Calculated properties

compound & system & functional & remark & log10 of the uptake rate on bare Si over that on dried SiO2 (400 °C) & log10 of the uptake rate on bare Si over that on dried SiO2 (500 °C) \\
\hline
bare Si(100), with buckled dimers (p(2×2)) versus dried amorphous SiO2, with strained, exposed Si and 1.4 free OH per nm² & initial uptake of AsH3 with no inhibitor, precursor at 10 Pa & transition-state theory on r2SCAN+rVV10 (no better than guessing on published processes) & this method missed its lab check on sticking probabilities; first steps on ideal surfaces, not a film's selectivity; one patch of a glass that a learned potential made; the slab has a lower form; this approach missed its lab check on selectivity & 8.3 & 7.4 \\